| compound | symmetry | theory | remark | result |
|---|---|---|---|---|
| La2ScPd4Sb3 | P-4m2, #115 | PET-OMat-S (machine-learned potential) | - | shear modulus (Hill average) 22.24 GPa; Young's modulus (Hill average) 61.42 GPa; elastic constant C11 121.1 GPa; elastic constant C12 59.05 GPa; elastic constant C13 73.40 GPa; elastic constant C33 119.7 GPa |
| ZrTi2PdNi3P4 | Pm, #6 | SevenNet-l3i5 (machine-learned potential) | - | shear modulus (Hill average) 61.78 GPa; Young's modulus (Hill average) 163.1 GPa; highest zone-centre vibration of the computed cell 401.2 cm⁻¹; energy of mixing from Zr3PdNi3P4 and Ti3PdNi3P4 in the Pm structure 8.514 meV/atom; Poisson's ratio (Hill average) 0.320; longitudinal speed of sound in a polycrystal 6.097 km/s |
| Ca3AuIn3Ge2 | P-62m, #189 | PET-MAD-S 1.6 (machine-learned potential) | - | shear modulus (Hill average) 38.41 GPa; Young's modulus (Hill average) 93.47 GPa; elastic constant C11 101.5 GPa; elastic constant C12 32.03 GPa; elastic constant C13 29.17 GPa; elastic constant C33 111.9 GPa |
| Sc5HfZn6 | Cmmm, #65 | PET-OMat-S (machine-learned potential) | - | shear modulus (Hill average) 39.42 GPa; Young's modulus (Hill average) 101.5 GPa; Poisson's ratio (Hill average) 0.287; longitudinal speed of sound in a polycrystal 4.734 km/s; transverse speed of sound in a polycrystal 2.586 km/s; elastic Debye temperature 323.6 K |
| rock-salt ScP | - | r2SCAN | - | shear modulus (Hill average) 69.58 GPa; Young's modulus (Hill average) 170.1 GPa; elastic constant C11 225.7 GPa; elastic constant C12 40.36 GPa; elastic constant C44 57.36 GPa; Poisson's ratio (Hill average) 0.222 |
| HfTiNi2Si2 | R3m, #160 | MACE-MPA-0 (machine-learned potential) | - | shear modulus (Hill average) 74.52 GPa; Young's modulus (Hill average) 192.2 GPa; elastic constant C11 256.3 GPa; elastic constant C12 103.6 GPa; elastic constant C13 98.54 GPa; elastic constant C33 258.2 GPa |
| TiCoIr | Imma, #74 | MACE-MPA-0 (machine-learned potential) | - | shear modulus (Hill average) 81.10 GPa; Young's modulus (Hill average) 217.6 GPa; highest zone-centre vibration of the computed cell 361.1 cm⁻¹; Poisson's ratio (Hill average) 0.342; longitudinal speed of sound in a polycrystal 5.349 km/s; transverse speed of sound in a polycrystal 2.623 km/s |
| CsMo3Te3 | P63/m, #176 | SevenNet-l3i5+D3(BJ) (machine-learned potential) | - | shear modulus (Hill average) 12.87 GPa; Young's modulus (Hill average) 33.28 GPa; elastic constant C11 28.43 GPa; elastic constant C12 15.55 GPa; elastic constant C13 16.00 GPa; elastic constant C33 134.2 GPa |
| ZrCoSi3 | Cmmm, #65 | SevenNet-0 (machine-learned potential) | - | shear modulus (Hill average) 40.57 GPa; Young's modulus (Hill average) 109.2 GPa; Poisson's ratio (Hill average) 0.345; longitudinal speed of sound in a polycrystal 5.762 km/s; transverse speed of sound in a polycrystal 2.800 km/s; elastic Debye temperature 379.4 K |
| TiCoAl | P63/mmc, #194 | SevenNet-l3i5 (machine-learned potential) | - | shear modulus (Hill average) 42.11 GPa; Young's modulus (Hill average) 116.7 GPa; elastic constant C11 251.3 GPa; elastic constant C12 170.2 GPa; elastic constant C13 106.6 GPa; elastic constant C33 262.9 GPa |
| CdHg2Zn2Te5 | I-4m2, #119 | Stillinger-Weber (force field) | - | shear modulus (Hill average) 17.38 GPa; Young's modulus (Hill average) 46.36 GPa; elastic constant C11 76.10 GPa; elastic constant C12 29.15 GPa; elastic constant C13 36.11 GPa; elastic constant C33 63.24 GPa |
| LaTlI | P-3m1, #164 | SevenNet-0+D3(BJ) (machine-learned potential) | - | shear modulus (Hill average) 7.31 GPa; Young's modulus (Hill average) 19.91 GPa; elastic constant C11 47.49 GPa; elastic constant C12 28.51 GPa; elastic constant C13 20.15 GPa; elastic constant C33 19.85 GPa |
| Nb3WNi4Ge4 | Pm | SevenNet-0 (machine-learned potential) | - | shear modulus (Hill average) 41.08 GPa; Young's modulus (Hill average) 115.0 GPa; highest zone-centre vibration of the computed cell 244.5 cm⁻¹; Poisson's ratio (Hill average) 0.399; longitudinal speed of sound in a polycrystal 5.073 km/s; transverse speed of sound in a polycrystal 2.076 km/s |
| PtCu2Ag3 | Cm, #8 | PET-OMAD-S (machine-learned potential) | - | shear modulus (Hill average) 42.72 GPa; Young's modulus (Hill average) 116.8 GPa; highest zone-centre vibration of the computed cell 220.3 cm⁻¹; energy of mixing from PtCu5 and PtAg5 in the C2/m structure 61.38 meV/atom; Poisson's ratio (Hill average) 0.367; longitudinal speed of sound in a polycrystal 4.070 km/s |
| KNaH2 | P4/mmm, #123 | r2SCAN+D3(BJ) | - | shear modulus (Hill average) 15.34 GPa; Young's modulus (Hill average) 36.39 GPa; energy of mixing from KH and NaH in the Fm-3m structure 60.76 meV/atom; Poisson's ratio (Hill average) 0.186; longitudinal speed of sound in a polycrystal 5.183 km/s; transverse speed of sound in a polycrystal 3.219 km/s |
| Sr4Ca3Zn2 | C2/m, #12 | SevenNet-l3i5 (machine-learned potential) | doubtful: it relaxed to a cell whose proportions differ from the given one's by over 8% | shear modulus (Hill average) 6.67 GPa; Young's modulus (Hill average) 16.80 GPa; Poisson's ratio (Hill average) 0.260; longitudinal speed of sound in a polycrystal 2.814 km/s; transverse speed of sound in a polycrystal 1.603 km/s; elastic Debye temperature 151.7 K |
| HfTa5Mn6 | Cmmm, #65 | PET-OMat-S (machine-learned potential) | - | shear modulus (Hill average) 96.63 GPa; Young's modulus (Hill average) 252.2 GPa; Poisson's ratio (Hill average) 0.305; longitudinal speed of sound in a polycrystal 5.064 km/s; transverse speed of sound in a polycrystal 2.681 km/s; elastic Debye temperature 365.5 K |
| Ru4Rh3Ni | P-6m2, #187 | MACE-MPA-0 (machine-learned potential) | - | shear modulus (Hill average) 157.0 GPa; Young's modulus (Hill average) 401.0 GPa; elastic constant C11 569.0 GPa; elastic constant C12 196.5 GPa; elastic constant C13 172.1 GPa; elastic constant C33 490.9 GPa |
| Pt4PdCu7 | P-3m1, #164 | SevenNet-l3i5 (machine-learned potential) | - | shear modulus (Hill average) 59.81 GPa; Young's modulus (Hill average) 162.0 GPa; elastic constant C11 302.5 GPa; elastic constant C12 154.1 GPa; elastic constant C13 120.8 GPa; elastic constant C33 276.6 GPa |
| Sn5Ge4Si | Cm | MACE-MPA-0 (machine-learned potential) | - | shear modulus (Hill average) 17.30 GPa; Young's modulus (Hill average) 46.15 GPa; Poisson's ratio (Hill average) 0.334; Vickers hardness (empirical estimate) 2.612 GPa |
| ZrIrCu | Cmcm, #63 | MACE-MPA-0 (machine-learned potential) | - | shear modulus (Hill average) 61.72 GPa; Young's modulus (Hill average) 164.5 GPa; Poisson's ratio (Hill average) 0.333; longitudinal speed of sound in a polycrystal 4.643 km/s; transverse speed of sound in a polycrystal 2.323 km/s; elastic Debye temperature 303.0 K |
| LaCu2Au | Cmcm, #63 | PET-OMat-S (machine-learned potential) | - | shear modulus (Hill average) 24.09 GPa; Young's modulus (Hill average) 65.48 GPa; highest zone-centre vibration of the computed cell 182.3 cm⁻¹; energy of mixing from LaAu3 and LaCu3 in the P63/mmc structure -25.16 meV/atom; Poisson's ratio (Hill average) 0.359; longitudinal speed of sound in a polycrystal 3.408 km/s |
| Ta3Nb4N7 | Amm2 | PET-MAD-S 1.6 (machine-learned potential) | - | shear modulus (Hill average) 212.4 GPa; Young's modulus (Hill average) 505.1 GPa; Poisson's ratio (Hill average) 0.189 |
| KLi2As | Pmmn, #59 | MACE-MPA-0 (machine-learned potential) | - | shear modulus (Hill average) 13.25 GPa; Young's modulus (Hill average) 33.46 GPa; Poisson's ratio (Hill average) 0.263; longitudinal speed of sound in a polycrystal 4.307 km/s; transverse speed of sound in a polycrystal 2.443 km/s; elastic Debye temperature 280.7 K |
| MgAgGaSe3 | Cm, #8 | PET-MAD-S 1.6+D3(BJ) (machine-learned potential) | - | shear modulus (Hill average) 16.86 GPa; Young's modulus (Hill average) 45.72 GPa; Poisson's ratio (Hill average) 0.356 |
| FeCoPd2 | I4/mmm, #139 | PET-OMat-S (machine-learned potential) | - | shear modulus (Hill average) 76.30 GPa; Young's modulus (Hill average) 195.5 GPa; elastic constant C11 206.7 GPa; elastic constant C12 131.0 GPa; elastic constant C13 111.6 GPa; elastic constant C33 218.9 GPa |
| Ti7VC4 | R3m, #160 | PET-OMat-S (machine-learned potential) | - | shear modulus (Hill average) 60.13 GPa; Young's modulus (Hill average) 157.8 GPa; elastic constant C11 262.8 GPa; elastic constant C12 95.86 GPa; elastic constant C13 64.25 GPa; elastic constant C33 284.2 GPa |
| NaAlSnPbO6 | R3 | SevenNet-0 (machine-learned potential) | - | shear modulus (Hill average) 55.63 GPa; Young's modulus (Hill average) 142.9 GPa; elastic constant C11 203.0 GPa; elastic constant C12 92.56 GPa; elastic constant C13 62.49 GPa; elastic constant C33 165.6 GPa |
| Ti3RhCo5Ir3 | P2/m, #10 | PBEsol | - | shear modulus (Hill average) 140.1 GPa; Young's modulus (Hill average) 358.3 GPa; highest zone-centre vibration of the computed cell 284.7 cm⁻¹; energy of mixing from Ti3RhCo8 and Ti3RhIr8 in the P2/m structure -13.96 meV/atom; Poisson's ratio (Hill average) 0.279; longitudinal speed of sound in a polycrystal 6.048 km/s |
| MoFe3Co | P1, #1 | EAM (force field) | - | shear modulus (Hill average) 76.64 GPa; Young's modulus (Hill average) 201.8 GPa; Poisson's ratio (Hill average) 0.317; longitudinal speed of sound in a polycrystal 5.732 km/s; transverse speed of sound in a polycrystal 2.970 km/s; elastic Debye temperature 428.5 K |
| La4Al3FeC4N4 | I-42m, #121 | MACE-MPA-0 (machine-learned potential) | - | shear modulus (Hill average) 59.65 GPa; Young's modulus (Hill average) 154.0 GPa; highest zone-centre vibration of the computed cell 909.4 cm⁻¹; Poisson's ratio (Hill average) 0.291; longitudinal speed of sound in a polycrystal 5.677 km/s; transverse speed of sound in a polycrystal 3.082 km/s |
| Ti6Co5Cu | Immm, #71 | EAM (force field) | - | shear modulus (Hill average) 30.18 GPa; Young's modulus (Hill average) 83.86 GPa; Poisson's ratio (Hill average) 0.389; longitudinal speed of sound in a polycrystal 5.157 km/s; transverse speed of sound in a polycrystal 2.196 km/s; elastic Debye temperature 304.7 K |